{"formula": "Ti4CuAg5", "sg": "Amm2", "xc": "PBEsol", "remark": "doubtful: the cell and its end members may not have kept one structure", "energy of mixing from Ti2Cu3 and Ti2Ag3 in the I4/mmm structure [meV/atom]": 30.01}